* GaB₃NPAs₂ (space group Cm): PBEsol0 photon energy at which the absorption coefficient reaches 10 μm⁻¹ 3.790 eV, reflectance R at λ = 589 nm 26.58 %, n(589 nm) 3.127, Im(ñ) at 589 nm 0.060, n(193 nm) 3.768, Im(ñ) at 193 nm 2.630